Computed values

With r2SCAN+rVV10, we obtain for a surface Zn atom (bonded to 3 O; 1.7 Å below the adsorbate-free surface's top heavy atom) beside intact adsorbed SiMe3(NHSiMe3) on bare, unpassivated amorphous InGaZnO4 (0.86 nm⁻² coverage) (remark: one small patch, and a learned potential made the glass; a bond of the surface opens) a distance from Zn to its nearest bonded O neighbour of 1.83 Å and a largest bonded Zn–O distance of 1.98 Å. With r2SCAN+rVV10, we obtain for a surface Zn atom (bonded to 3 O, and to Cl of the adsorbate; 1.4 Å below the adsorbate-free surface's top heavy atom) beside intact adsorbed MoO2Cl2 on hydroxylated wz-ZnO(0001) (5.6 μ-OH nm⁻²) (0.92 nm⁻² coverage) (remark: the slab has an unscreened polarization field; partly dissociated, with a bond stretched by over 18%; a bond of the surface opens) a distance from Zn to its nearest bonded O neighbour of 1.95 Å, a largest bonded Zn–O distance of 1.96 Å and a distance from surface Zn to the bonded Cl atom of the adsorbate of 2.42 Å.